DFT results

the gas-phase reaction Mo((CH3)3CN)2(N(CH3)2)2 + SiH3OH → Mo((CH3)3CN)2(N(CH3)2)(OSiH3) + HN(CH3)2, second reactant: a molecular model of a lone silanol, in its smallest model; surface modeled: silica | PW6B95-D3(BJ)//ωB97X-D3(BJ) (remark: not checked against measurements) | activation enthalpy at 298 K relative to the separated reactants on the singlet surface: -14.5 kJ mol⁻¹
an O vacancy near the interface of amorphous Al2O3 on bixbyite In2O3(001), 0.1 Å into the bixbyite In2O3 from interface 2, at a site bonded to 1 Al + 2 In, Fermi level at the VBM of bixbyite In2O3, against O2 molecules | DFT-HSE06 (remark: one site in one model; not checked against measurements) | defect formation energy in charge state +2: -1.41 eV | defect formation energy in charge state +1: 1.63 eV | defect formation energy in charge state 0: 4.14 eV
amorphous InGaZnO4 (cooled at 270 K/ps), O atom (neighbours Ga at 1.86 Å (which has 4 O), In at 2.25 Å (6 O), In at 2.32 Å (6 O)), defect-free, quenched sample 5, rearranged to a lower form, 1 eV broadening, energy scale calibrated to ZnO's measured peak | r2SCAN with half a core hole (remark: not checked against measurements; a learned potential made the glass) | maximum cross-section σ_max of the 1st of 3 O K-edge absorption peaks: 1.27 Mb | σ_peak (O K-edge, 2nd of 3 peaks): 0.93 Mb | peak absorption cross section σ_peak at the oxygen K edge (3rd peak out of 3): 0.84 Mb
amorphous-phase GeS2, reaction S-S + H2 → S-H + H-S of one molecule with one S-S bond, mean of representative bonds, n = 2 | rev-vdW-DF2 on r2SCAN+rVV10 geometries (remark: barely checked against measurements; a learned potential made the glass; probably about 0.2 eV too low, to judge by coupled cluster on molecules; many such bonds gave no path; at some sites it includes a lasting rearrangement of the glass) | energy of the transition state with respect to the separated reactants (free molecule and glass): 1.93 eV
InAs in F-43m, in uniaxial strain normal to (100), lateral lattice held | DFT-r2SCAN | longitudinal elastic constant CL in the small-strain limit: 82 GPa
molybdenum (Mo) in Im-3m, interstitial O paired with Mn substituting for Mo, separated by 3.24 Å, 2 host atoms adjacent to both, 4 Mo around O, 108-site supercell | DFT-r2SCAN (remark: not checked against measurements; the functionals find different magnetic states; this functional magnetizes the host in some of these cells, perhaps spuriously) | E_bind (> 0 attractive, < 0 repulsive): 0.156 eV
α-cristobalite SiO2(101) with a single-silanol density of 4.9 nm⁻², band of the skeletal bend at CH bonded to two C and Hf (mixed with the bend of CH bonded to two C and Hf; skeletal bend at Hf bonded to 10 C, Cl and O; the higher in wavenumber of 2 such; 4 modes per cell) at the reacting site before the step O-Hf(C5H5)2Cl* + H2O → O-Hf(C5H5)2(OH)* + HCl (earlier: HfCp2Cl2 binds at O-H and loses Cl as HCl), 1.6 nm² supercell | r2SCAN+rVV10 | relative contribution of the named vibration to the band: 50 %
pristine Ir(111), C atom (bonded to N and 3 C) of intact adsorbed tBuNH2, adsorption density 0.98 nm⁻² | r2SCAN ΔSCF on r2SCAN+rVV10 geometries (remark: its lab check passed, but had no case like this) | C 1s binding energy (referenced to the Fermi level, calibrated to one measured line): 286.10 eV
amorphous indium-zinc oxide (1:3 In:Zn), O atom (neighbours Zn at 1.99 Å (which has 5 O), Zn at 2.01 Å (4 O), Zn at 2.07 Å (4 O), In at 2.09 Å (6 O); 2.42 Å from the defect) at interstitial H (charge -1; as H on metal; nearest metals Zn at 1.6 Å, In at 1.9 Å, Zn at 2.7 Å, Zn at 3.0 Å and Zn at 3.1 Å) | LAK ΔSCF on r2SCAN geometries (remark: not checked against measurements; a learned potential made the glass; usually not the lowest form at this charge; without the cell's charged background, about 0.2 eV higher per unit of positive charge) | O 1s core-level binding energy shift relative to the O average in the defect-free film: -0.74 eV
RuF5 adsorbed on Ru/Si-terminated CsCl-type RuSi(110) precovered with 7.2 CH3 per nm², 0.97 nm² surface supercell | rev-vdW-DF2 (remark: this method missed its lab check on clean surfaces; the surface itself rearranges; the layer rearranges into a higher form than its reference, and a lower one may exist) | binding energy to the surface (negative if bound): -2.85 eV
bare Ti(0001), surface Ti atom (bonded to 9 Ti, and to S of the adsorbate; 0.1 Å below the adsorbate-free surface's top heavy atom) beside reacted EtSH (split into C2H5S (on Ti) and H (on Ti)), coverage 0.84 per nm² | PBEsol ΔSCF on r2SCAN+rVV10 geometries (remark: its lab check passed, but had no case like this; other products may be lower) | Ti 2p3/2 binding energy (referenced to the Fermi level, calibrated to one measured line): 453.53 eV | Ti 2p3/2 chemical shift referenced to the substrate's own Ti 2p3/2 line: -0.21 eV
Al2SbAs in P-4m2, interstitial Mo (Mo_i), atomically ordered alloy | DFT-HSE06 (remark: a lower state may be missing; a further charge may be stable; a charge may not be stable; this method missed its lab check) | maximum stable charge state: 2 e